B1 thulium antimonide, conduction electrons by hybrid DFT (HSE06) → maximum power factor divided by relaxation time at 300 K 1.0 ×10¹⁰ W/(m K² s), maximum power factor divided by relaxation time at 600 K 4.1 ×10¹⁰ W/(m K² s), maximum power factor divided by relaxation time at 900 K 9.0 ×10¹⁰ W/(m K² s)
Ca2Bi (I4/mmm), conduction electrons by HSE06 + SOC → maximum power factor divided by relaxation time at 300 K 6.7 ×10¹⁰ W/(m K² s), maximum power factor divided by relaxation time at 600 K 14 ×10¹⁰ W/(m K² s), maximum power factor divided by relaxation time at 900 K 25 ×10¹⁰ W/(m K² s)
Bi2SeS2 (Immm), electrons by HSE06 + SOC → maximum power factor divided by relaxation time at 300 K 8.0 ×10¹⁰ W/(m K² s), maximum power factor divided by relaxation time at 600 K 23 ×10¹⁰ W/(m K² s), maximum power factor divided by relaxation time at 900 K 42 ×10¹⁰ W/(m K² s)
Ba2SiS4 (barium thiosilicate) (P21/m), p-type carriers by HSE06 + SOC → maximum power factor divided by relaxation time at 300 K 16 ×10¹⁰ W/(m K² s), maximum power factor divided by relaxation time at 600 K 29 ×10¹⁰ W/(m K² s), maximum power factor divided by relaxation time at 900 K 39 ×10¹⁰ W/(m K² s)
MgCd2Se2S (Cmc21), holes by r²SCAN + SOC → maximum power factor divided by relaxation time at 300 K 7.0 ×10¹⁰ W/(m K² s), maximum power factor divided by relaxation time at 600 K 19 ×10¹⁰ W/(m K² s), maximum power factor divided by relaxation time at 900 K 32 ×10¹⁰ W/(m K² s)
wurtz-stannite copper zinc silicon sulfide, p-type carriers by HSE06 + SOC → maximum power factor divided by relaxation time at 300 K 6.4 ×10¹⁰ W/(m K² s), maximum power factor divided by relaxation time at 600 K 24 ×10¹⁰ W/(m K² s), maximum power factor divided by relaxation time at 900 K 42 ×10¹⁰ W/(m K² s)
BiSiSe3 (R-3), conduction electrons by HSE06 + SOC → max. power factor/τ (Seebeck magnitude ≥ 100 μV/K, T = 300 K) 2.2 ×10¹⁰ W/(m K² s), max. power factor/τ (Seebeck magnitude ≥ 100 μV/K, T = 600 K) 8.0 ×10¹⁰ W/(m K² s), max. power factor/τ (Seebeck magnitude ≥ 100 μV/K, T = 900 K) 19 ×10¹⁰ W/(m K² s)
Ag5VO4F2 (Amm2), holes by r²SCAN + SOC (remark: The undoped crystal's own electrons and holes change the coefficient by 10 μV/K or more up to 10¹⁹ per cm³ at 900 K, and the second set's often at heavier doping and lower temperature too. Those values hang on the gap, and on giving electrons and holes the same relaxation time. r2SCAN usually makes a gap too narrow. HSE06 gives these bands a gap of 1.97 eV) → maximum power factor divided by relaxation time at 300 K 13 ×10¹⁰ W/(m K² s), maximum power factor divided by relaxation time at 600 K 25 ×10¹⁰ W/(m K² s), maximum power factor divided by relaxation time at 900 K 30 ×10¹⁰ W/(m K² s)
monoclinic Cu2SiS3, conduction electrons by r²SCAN + SOC → maximum power factor divided by relaxation time at 300 K 14 ×10¹⁰ W/(m K² s), maximum power factor divided by relaxation time at 600 K 33 ×10¹⁰ W/(m K² s), maximum power factor divided by relaxation time at 900 K 46 ×10¹⁰ W/(m K² s)
Rb3ScCl6 (Fm-3m), holes by r²SCAN + SOC → maximum power factor divided by relaxation time at 300 K 18 ×10¹⁰ W/(m K² s), maximum power factor divided by relaxation time at 600 K 22 ×10¹⁰ W/(m K² s), maximum power factor divided by relaxation time at 900 K 22 ×10¹⁰ W/(m K² s)
InNbB2O6 (Pmn21), holes by r²SCAN + SOC → maximum power factor divided by relaxation time at 300 K 6.1 ×10¹⁰ W/(m K² s), maximum power factor divided by relaxation time at 600 K 14 ×10¹⁰ W/(m K² s), maximum power factor divided by relaxation time at 900 K 22 ×10¹⁰ W/(m K² s)
AgMg2F5 (Cmcm), conduction electrons by r²SCAN + SOC → maximum power factor divided by relaxation time at 300 K 3.2 ×10¹⁰ W/(m K² s), maximum power factor divided by relaxation time at 600 K 9.1 ×10¹⁰ W/(m K² s), maximum power factor divided by relaxation time at 900 K 17 ×10¹⁰ W/(m K² s)